Calculations on a gold-on-germanium substitution in alpha-germanium monoselenide with DD-RSH-CAM (remark: a charge may not be stable; a further charge may be stable; this method missed its lab check) yield a minimum stable charge state of -3 e.